## USbTe (P4/nmm), neutral Te vacancy, 24-atom cell
optPBE-vdW results
density of states within about 0.4 eV of the Fermi level: 1.903 states/eV per atom
spin polarisation near the Fermi level: 83.85 %
net spin moment of the cell: 22.26 μB
largest spin moment on one atom: 2.592 μB

## 1T-TiS₂, Na_Ti, substituted fraction x = 1/9
rVV10 results
density of states within about 0.4 eV of the Fermi level: 0.385 states/eV per atom

## HfNb₂V₃N₆ (P3m1, #156), neutral Hf_V (site 2 of 3), calculated in a cell of 48 atoms
OFR2 results
remark: doubtful: the average over energy may be far from the value at the Fermi level itself, and can even change the other way
density of states within about 0.4 eV of the Fermi level: 0.364 states/eV per atom

## CoPtO₄ (I4₁md, #109), Al_Co, substituted fraction x = 1/4
DFT-PBEsol results
density of states within about 0.4 eV of the Fermi level: 0.568 states/eV per atom
spin polarisation near the Fermi level: -8.97 %
net spin moment of the cell: 3.517 μB
largest spin moment on one atom: 0.804 μB

## Ta₂Si (I4/mcm, #140)
optB88-vdW results
density of states within about 0.4 eV of the Fermi level: 0.595 states/eV per atom

## Ag₂MoBr₆, neutral V_Ag in a sheet, calculated in a cell of 36 atoms
DFT-PBEsol results
density of states within about 0.4 eV of the Fermi level: 0.510 states/eV per atom
spin polarisation near the Fermi level: 72.19 %
net spin moment of the cell: 7 μB
largest spin moment on one atom: 1.808 μB

## rock-salt VN (Fm-3m)
DFT (r2SCAN) results
density of states within about 0.4 eV of the Fermi level: 0.867 states/eV per atom

## ZrAgGe2 (P4/nmm)
SOGGA results
density of states within about 0.4 eV of the Fermi level: 0.410 states/eV per atom

## HfCoNi₄ (F4̄3m, #216)
hybrid DFT (HSE06) results
density of states within about 0.4 eV of the Fermi level: 0.370 states/eV per atom
spin polarisation near the Fermi level: -25.46 %
largest spin moment on one atom: 1.898 μB

## Ru₃FeGa₂ (P4/mmm, #123), Co_Fe, substituted fraction x = 1/4
DFT (r2SCAN) results
remark: doubtful: the cells may be in different spin or electronic states, so their differences needn't come from the stated change
density of states within about 0.4 eV of the Fermi level: 0.755 states/eV per atom
spin polarisation near the Fermi level: -10.76 %
net spin moment of the cell: 2.46 μB

## MgV₂O₄ (I4₁/amd, #141), Bi_Mg, substituted fraction x = 1/4
DFT (r2SCAN) results
remark: not the ground state
density of states within about 0.4 eV of the Fermi level: 0.379 states/eV per atom
spin polarisation near the Fermi level: 99.95 %
net spin moment of the cell: 17 μB
largest spin moment on one atom: 1.815 μB

## MnFe₃Co₄Ni₈ (Pmm2, #25), Cu_Ni (site 1 of 8), 12.5% Cu-doped
TASK results
density of states within about 0.4 eV of the Fermi level: 0.636 states/eV per atom
spin polarisation near the Fermi level: -57.96 %
net spin moment of the cell: 24.64 μB
largest spin moment on one atom: 3.776 μB

## Ba3Nb2TiO9 (P-3m1)
DFT (r2SCAN) results
density of states within about 0.4 eV of the Fermi level: 0.242 states/eV per atom

## Nb4N5 (I4/m), S substituting for N (4-fold site), 1 in 20
r2SCAN+D3(BJ) results
density of states within about 0.4 eV of the Fermi level: 0.297 states/eV per atom

## Se (Pm3̄m, #221)
mTASK results
density of states within about 0.4 eV of the Fermi level: 0.451 states/eV per atom

## Sc₂CoAl₄Ge₂ (I4/mmm, #139), Si_Ge, substituted fraction x = 1/8
DFT (r2SCAN) results
density of states within about 0.4 eV of the Fermi level: 0.282 states/eV per atom